When the etch step (*N)3Si(NH2) + HCl(g) → (*N)3SiCl + NH3(g) (HCl replacing NH2) on (10-10) surface of β-Si3N4 terminated by NH2 (4.5 nm⁻²) and NH (4.5 nm⁻²) (1.32 nm² cell) is calculated with HSE06-D3(BJ)//r²SCAN+rVV10 with a CCSD(T) cluster correction (remark: not checked against measurements), the relative energy of the separated products (separated reactants = 0) is -0.27 eV, the reaction energy from separated reactants to adsorbed products is -0.68 eV and the E_des of the gaseous product is 0.41 eV.
When the aqueous conversion of [Mn(C2H4NO2)(OH)(H2O)3] (distorted octahedral, sextet, ligand bound by 1 amine N and 1 carboxyl O) to [Mn(C2H4NO2)(OH)(H2O)] (tetrahedral, sextet, ligand bound by 1 amine N and 1 carboxyl O) (balanced by liquid water; ligand, in any protonation state: glycinate) is calculated with r²SCAN-D4/SMD//B3LYP-D4 with no outer waters (remark: not checked against measurements), the standard free energy change ΔG° at 25 °C is 4.4 kJ mol⁻¹.
We ran PBEsol (partly with r²SCAN force constants) + T-matrix on Li_i in diamond (C) (neutral, 1 unpaired electron) (remark: not checked against measurements; leaves out scattering by the defect's spin or reorientation; from a small supercell, whose images affect the defect strongly) and found that its lowest resonant phonon-scattering frequency, sharp or broad, from the scattering phase shifts is 15 THz.
We ran r2SCAN meta-GGA on an O atom (bonded to 1 In and 3 Zn; 2.99 Å from the defect) at an O vacancy (charge 0; the missing O was bonded to 4 Zn; nearest metals Zn at 1.4 Å, Zn at 1.6 Å, Zn at 1.7 Å, Zn at 2.3 Å and Zn at 3.1 Å) in amorphous In-Zn oxide (In:Zn = 1:2) (remark: such values missed their lab check; a learned potential made the glass) and found that its ¹⁷O quadrupolar coupling constant C_Q is 2.02 MHz and its EFG asymmetry parameter η is 0.27.
We ran DFT (PBEsol) on the band of the O-H stretch of hydrogen-bonded OH bonded to two Hf (the highest in wavenumber of 3 such; one mode per cell) at the reacting site after the step O-H* + TiCl4 → O-TiCl3* + HCl on hydroxylated monoclinic HfO2(-111), with 2.3 terminal OH and 2.3 bridging OH per nm² (1.3 nm² cell) (remark: not checked against measurements; the product may have lower forms) and found that its IR intensity per cell with the field normal to the surface is 45 km/mol.
We ran r²SCAN+rVV10//rev-vdW-DF2 on the reaction Ru(chd)(CO)3* → Ru(chd)(CO)2* + CO* on Ru/Si-terminated CsCl-type RuSi(110) (chd: 1,3-cyclohexadiene) (remark: the same calculation in rev-vdW-DF2 missed its lab check) and found that its barrier height from the adsorbed reactant to the transition state is 0.31 eV and its transition-state level on the energy profile, with the gas-phase reactant as zero is -1.69 eV.
When magnesium-doped cubic BN (space group F-43m), 1.56% B-site substitution, 1.3×10²¹ cm⁻³ (periodic array of neutral dopants, at the undoped r2SCAN lattice, no spin-orbit coupling) is calculated with HSE06 on r²SCAN geometries (remark: not checked against measurements), the calculated energy gap of the pure host crystal is 5.786 eV.
When Nb_Mg in normal spinel MgAl2O4 is calculated with DD-RSH-CAM (remark: less sure for a partly filled d or f shell; a charge may not be stable; the host's gap may be too wide), the (0/−1) thermodynamic transition level above the valence band edge is 8.61 eV, the (0/−1) thermodynamic transition level below the conduction band edge is 0.63 eV, the (−1/−2) thermodynamic transition level above the valence band edge is 8.63 eV, the (−1/−2) thermodynamic transition level below the conduction band edge is 0.60 eV, the (−2/−3) thermodynamic transition level above the valence band edge is 9.23 eV and the (−2/−3) thermodynamic transition level below the conduction band edge is 0.00 eV.